DFT results

Within r²SCAN, BaSrRu$_{2}$O$_{6}$ (Imm2) (+2% biaxial strain in the (001) plane, other dimensions held) is found to have a DOS near E$_{F}$ (about ±0.2 eV) of 0.228 states/eV per atom, a spin polarization around the Fermi energy of -92.27 % and a highest spin moment of any atom of 1.105 μB.
MgCuO2 (Cm) was studied in r²SCAN, where its DOS near E$_{F}$ (about ±0.2 eV) equals 0.436 states/eV per atom, its spin polarization around the Fermi energy equals -99.56 % and its highest spin moment of any atom equals 0.643 μB.
Within LDA, GeSiCSn (R3m) is found to have a formation energy per atom of 0.22 eV per atom.
Within GFN1-xTB (tight binding), SiC (P-6m2) is found to have a frequency of the lowest Γ-point optical mode (negative values denote imaginary frequencies) of 13.32 cm^-1.